Calculated properties

crystal & symmetry & functional & heat of formation [eV per atom] & measured \\
\hline
BaSe3 & #113 & DFT-r2SCAN & -1.24 & - \\
SrZn2O3 & Cmc21 & DFT-r2SCAN & -2.07 & - \\
In2BiSe & I41/amd & r²SCAN+rVV10 & -0.30 & - \\
ordered ZnTe0.5Se0.5 & #160 & DFT-HSE06 & -0.72 & - \\
Ti13Ni2 & P-1 & r²SCAN+rVV10 & -0.07 & - \\
In2GeTe & #122 & r²SCANh & -0.27 & - \\
MgZnTeSe & R3m & DFT-r2SCAN & -0.99 & - \\
Mg2Pt3O8 & #186 & DFT-r2SCAN & -1.34 & - \\
pseudobrookite-type Al2TiO5 & - & r²SCANh & -3.33 & formation enthalpy -2607.1 kJ/mol (rhomb, 298 K) \\
Sc2ZrCo & #63 & DFT-r2SCAN & -0.12 & - \\
BaCuSiTe3 & Pc & DFT-r2SCAN & -0.80 & - \\
NaTl & #227 & DFT-r2SCAN & -0.17 & formation enthalpy -33.08 kJ/mol (298 K) \\
MgZr4O9 & #12 & DFT-r2SCAN & -3.57 & - \\
Sm6SbO12 & #148 & DFT-r2SCAN & -3.29 & - \\
BaNi2F6 & #162 & r²SCAN+U & -2.93 & - \\
Cd4TeSeS2 & I-42m & DFT-HSE06 & -0.70 & - \\
Ga4SnSe7 & #7 & r²SCAN+rVV10 & -0.66 & - \\
HfMoGe & Pnma & vdW-DF-cx & -0.59 & - \\
cassiterite (SnO2) & - & r²SCAN+rVV10 & -1.95 & formation enthalpy -580.7 kJ/mol (tetragonal, 298 K) \\
MgZnSn2Sb4 & #82 & r²SCAN+rVV10 & -0.13 & - \\
Sc3Se4 & #160 & vdW-DF-cx & -1.70 & - \\
4H-SnS2 & - & HSE06+D3 & -0.52 & SnS2 (P-3m1): formation enthalpy -0.577 eV/atom (298 K) \\
CeIrGe3 & #107 & DFT-r2SCAN & -0.73 & - \\
Ba2HgI6 & #14 & r²SCAN+rVV10 & -1.49 & - \\
Ba2Bi & #139 & r²SCAN+rVV10 & -1.01 & - \\
Na2Zn2Si2O7 & #40 & r²SCANh & -2.44 & - \\
LiBe2GaTe4 & #121 & DFT-r2SCAN & -0.57 & - \\
CuPt2S4 & #10 & HSEsol & -0.49 & - \\
NdRe2Fe10 & #71 & DFT-r2SCAN & 0.07 & - \\
Mg2In6Sn & #2 & DFT-r2SCAN & -0.05 & - \\
Fe2CoAl & Immm & DFT-r2SCAN & -0.24 & - \\
Ba3MgSn3 & C2/m & DFT-r2SCAN & -0.75 & - \\